* Ba2AgAu7 [P-4m2]: r2SCAN unscreened Drude plasma frequency ħω_p 3.70 eV, lowest of the three principal unscreened plasma energies 2.74 eV, negative of the ratio of the real to the imaginary part of the permittivity at 633 nm 0.59, solar absorptance α$_s$ (opaque) 42 %, visible light transmittance of a 10 nm film 43 %, hyperbolic window width 0.00 eV